According to BEEF-vdW, Ag6Cu (Immm) (remark: doubtful: it includes the strain energy of another functional's geometry) has an E_f of 0.07 eV per atom.